Computed values

At the r²SCAN+rVV10 level, GaTe [R3m] shows a magnetic moment of 0.00 μ_B/atom.
According to r²SCAN, LiIrO4 [Cmmm] has a magnetic moment of 0.00 μ_B/atom.
At the r²SCAN+D4 level, SbSeBr [P321] shows a magnetic moment of 0.00 μ_B/atom.
At the r²SCAN+rVV10 level, Mg14GeTe16 [Cmm2] shows a magnetic moment of 0.00 μ_B/atom.
According to r²SCAN, Ti8ScN11 [P-1] has a magnetic moment of 0.00 μ_B/atom.
At the r²SCAN level, Pd2PTe3 [P-3m1] shows a magnetic moment of 0.00 μ_B/atom.
According to r²SCAN+rVV10, Ga2SrTe4 [P4/nbm] has a magnetic moment of 0.00 μ_B/atom.
At the r²SCAN+U level, MnCdBa2O4 [P3121] shows a magnetic moment of 0.00 μ_B/atom.
At the HSE06 level, MgCu2GeO4 [P2/m] shows a magnetic moment of 0.00 μ_B/atom.
According to r²SCAN, Ti3N2 [R-3c] has a magnetic moment of 0.00 μ_B/atom.
At the HSE06 level, TiGe3O8 [C2] shows a magnetic moment of 0.00 μ_B/atom.
According to PBEsol, BeCo2Si [Fm-3m] has a magnetic moment of 0.00 μ_B/atom.